First-principles data

Calculations on BaAu2(SO4)4 (C2/m) (T/K = 600) with r²SCAN yield a median lifetime of heat-carrying phonons along the direction of highest thermal conductivity of 1.7 ps.